Task: estimate the r2SCAN + defect scattering theory result for a rhenium atom occupying an aluminum lattice site in ruthenium monoaluminide (RuAl) (Pm-3m) (remark: not checked against measurements).
Answer: specific residual resistivity (dilute limit) 5.31 μΩ cm per at.%

Task: estimate the ωB97M-V//ωB97X-D3(BJ) result for cleavage of the InH2–AsH3 bond in gas-phase InH2(AsH3) (remark: not checked against measurements).
Answer: energy required to break the bond at T = 0 K 0.23 eV

Task: estimate the RPBE ΔSCF on r2SCAN+rVV10 geometries result for a surface Ti atom (bonded to 5 N, and to O of the adsorbate; 0.1 Å below the adsorbate-free surface's top heavy atom; one of 2 alike) beside intact adsorbed MeSO3H on bare TiN(100) (coverage 0.86 per nm²) (remark: its lab check passed, but had no case like this; its calibration, in a metal, may not carry over; at best metastable, as a reacted form is lower).
Answer: EB(Ti 2p3/2) (EF = 0, calibrated to one experimental line) 454.79 eV

Q: What does ωB97M-V//ωB97X-D3(BJ) give for gaseous Zr(NCO)4 (name: tetrakis(isocyanato)zirconium)?
A: The N 2p contribution to the orbital from which the electron is removed in vertical ionisation is 63 %, the O 2p contribution to the orbital from which the electron is removed in vertical ionisation is 33 % and the RMS radius of the vertically ionized orbital is 2.9 Å.